DFT results

TaNbMoSi6 (space group P2) by DFT (PBEsol) => θD from the mean sound velocity 633.0 K
InGa₂P₂Sb (space group Imm2, orthorhombic) by DFT-LDA => θD from the mean sound velocity 307.9 K
CdSiPBi (space group I2₁2₁2₁, orthorhombic) by DFT-LDA => θD from the mean sound velocity 228.2 K
Ta-Al compound Ta₃Al₅ (space group Cmmm, orthorhombic) by DFT (PBEsol) => θD from the mean sound velocity 387.6 K
Pb5SeTe4 (space group C2/m) by DFT (PBEsol) => θD from the mean sound velocity 188.1 K
Ag2GeSiTe4 (space group Fmm2) by DFT (PBEsol) => θD from the mean sound velocity 169.1 K
Ca-Pt-Sn compound Ca₂Pt₂Sn (space group Immm, orthorhombic) by HSE06 hybrid DFT => θD from the mean sound velocity 243.5 K
Cs2TeICl5 (space group I4mm) by PET-MAD-S 1.6 (machine-learned potential) => θD from the mean sound velocity 129.1 K
TiW₃B₄ (titanium tungsten boride) (space group Pmm2, orthorhombic) by DFT (PBEsol) => θD from the mean sound velocity 626.4 K
SrSnTe₂ (strontium tin telluride) (space group R-3m, rhombohedral) by DFT (PBEsol) => θD from the mean sound velocity 205.2 K
Y4GeO8 (space group C2/m) by DFT (PBEsol) => θD from the mean sound velocity 451.7 K
BaSrS2O6 (space group R-3) by HSE06 hybrid DFT => θD from the mean sound velocity 262.5 K
RuAsSe (space group P2₁/c, monoclinic) by r2SCAN meta-GGA => θD from the mean sound velocity 451.3 K
Ti₂Pt₂GePb (space group R3m, rhombohedral) by DFT-LDA => θD from the mean sound velocity 280.2 K
InGa₃P₃Sb (space group Pm, monoclinic) by BEEF-vdW => θD from the mean sound velocity 317.8 K
HfZr₃CN₂ (space group Imm2, orthorhombic) by DFT (PBEsol) => θD from the mean sound velocity 498.1 K
SrInCuS3 (space group Cmcm) by r2SCAN meta-GGA => θD from the mean sound velocity 248.0 K
V-Ru-Zn compound VRu₂Zn (space group P4/mmm, tetragonal) by HSE06 hybrid DFT => θD from the mean sound velocity 453.2 K
HfNbMo₂C₄ (hafnium niobium molybdenum carbide) (space group Pmm2, orthorhombic) by DFT (PBEsol) => θD from the mean sound velocity 637.9 K
In₃BAs₃Sb (space group Pm, monoclinic) by DFT (PBEsol) => θD from the mean sound velocity 212.1 K
Ti-Pt-Ru compound TiPtRu₂ (space group P4/mmm, tetragonal) by HSE06 hybrid DFT => θD from the mean sound velocity 465.9 K
Zr₄V₃CrGe₄ (zirconium vanadium chromium germanide) (space group C2/m, monoclinic) by SevenNet-0 (machine-learned potential) => θD from the mean sound velocity 308.1 K
LuOF (space group Pnma, orthorhombic) by DFT (PBEsol) => θD from the mean sound velocity 354.1 K
YSi (yttrium silicide) (space group P2₁/m, monoclinic) by DFT (PBEsol) => θD from the mean sound velocity 463.2 K
La-Sc-Cu compound LaScCu₂ (space group P4/mmm, tetragonal) by DFT (PBEsol) => θD from the mean sound velocity 269.6 K
W-Cu-Al compound WCu₂Al (space group P4/mmm, tetragonal) by DFT (PBEsol) => θD from the mean sound velocity 401.0 K
MgGa2GeN4 (space group I-42m) by DFT (PBEsol) => θD from the mean sound velocity 619.7 K
MgSc₂N (magnesium scandium nitride) (space group R-3m, rhombohedral) by DFT (PBEsol) => θD from the mean sound velocity 534.0 K
TaNbMo₂P₄ (tantalum niobium molybdenum phosphide) (space group Pmm2, orthorhombic) by HSE06 hybrid DFT => θD from the mean sound velocity 565.2 K
Pb3SiGe4 (space group Amm2) by DFT (PBEsol) => θD from the mean sound velocity 187.1 K
ordered Sr₀.₂₅Ca₀.₇₅S (space group P4/mmm, tetragonal) by DFT (PBEsol) => θD from the mean sound velocity 419.3 K
CuScO₂ (copper scandium oxide) (space group C2/m, monoclinic) by r2SCAN meta-GGA => θD from the mean sound velocity 465.1 K